First-principles data

monoclinic Ge₃Si₃Ta₂W (C2, #5), neutral missing tantalum atom (V_Ta), 27-atom cell by GGA-PBEsol → density of states within about 0.4 eV of the Fermi level 0.307 states/eV per atom
cubic Ni₃AuC (nickel gold carbide) (Pm3̄m, #221) by GGA-PBEsol → density of states within about 0.4 eV of the Fermi level 0.905 states/eV per atom, spin polarisation near the Fermi level -8.53 %, largest spin moment on one atom 0.158 μB
hexagonal MgSc₂B₆ (magnesium scandium boride) (P6/mmm, #191) by r2SCAN+SOC → density of states within about 0.4 eV of the Fermi level 0.209 states/eV per atom
trigonal HfTaN₂ (hafnium tantalum nitride) (P3̄m1, #164) by SOGGA → density of states within about 0.4 eV of the Fermi level 0.407 states/eV per atom